## zincite (ZnO), neutral vacant O site, zinc-rich, 36 atoms/cell
PBE results
E_f: 0.86 eV

## SiCO4 (110) (space group No. 20), 4.5 Å thick layer
r2SCAN results
VBM depth below vacuum: 9.01 eV

## MgO (110) (space group No. 216), 9.8 Å thick layer
rigid-ion Morse (force field) results
surface energy: 1.28 J/m2
measured: MgO (phase not stated): surface energy 1.2 J/m² (single crystal, 77 K, approximate mean effective surface energy to initiate cleavage, pre-cracked and tested at -196 C, double-cantilever beam cleavage)

## CuO (space group No. 131), neutral vacant O site, copper-rich, 32 atoms/cell
PET-MAD-S 1.6 (machine-learned potential) results
E_f: 0.83 eV

## Cd2Mg5Se7 (space group No. 71)
PET-OMat-S (machine-learned potential) results
formation enthalpy: -1.01 eV/atom

## sinoite (Si2N2O)
HSE03 results
computed E_gap: 6.16 eV

## TiPdSi2 (space group Pmn21), (100) surface, 7.8 Å film
LDA results
remark: doubtful: it includes the strain energy of another functional's geometry
surface energy: 1.48 J/m2

## B2NP (space group No. 8)
GFN1-xTB (tight binding) results
direction-averaged hole mass m_h (harmonic mean): 0.433 mₑ

## In2PAs (space group C222), S substituting for As, under +1% of biaxial strain in the (110) plane ({100} on the underlying cubic axes), 1 in 8
r2SCAN results
remark: doubtful: it includes the strain energy of another functional's geometry
substitutional energy: -0.13 eV

## GaAl3P3As (space group No. 38)
r2SCAN results
remark: doubtful: it includes the strain energy of another functional's geometry
formation enthalpy: -0.66 eV/atom

## In2AlP3 (space group P3m1)
PBEsol results
cell parameter a: 4.058 Å
lattice parameter c: 9.949 Å
ρ_calc: 4.090 g cm⁻³
avg. NN distance r_NN: 2.449 Å
minimum nearest-neighbour distance: 2.356 Å

## AuAg3Mg4 (space group No. 229), neutral Mg-on-Au antisite, 64-atom simulation cell
r2SCAN+D3(BJ) results
D(E) averaged from about 0.4 eV below to about 0.4 eV above E_F: 0.265 states/eV per atom

## δ-WN, neutral interstitial C, 36-atom simulation cell
PBEsol results
D(E) averaged from about 0.4 eV below to about 0.4 eV above E_F: 0.456 states/eV per atom

## InLuAsCl, neutral As-on-In antisite in a sheet, 36-atom simulation cell
PBEsol results
out-of-plane distance between the outermost atoms: 5.046 Å
mean radial displacement of the defect's first coordination shell (positive outward): 0.109 Å
largest atomic shift in the host crystal: 0.285 Å

## NiIr2Si6 (space group No. 12), neutral Ni-on-Si antisite (next to 2 Ir, 2 Ni and 6 Si), 36-site supercell, all Δμ = 0 relative to the elemental phases
SevenNet-0 (machine-learned potential) results
E_f: -0.68 eV

## Cs4PBr (11-20) (space group No. 166), 9.4 Å thick layer
r2SCAN results
computed E_gap: 0.25 eV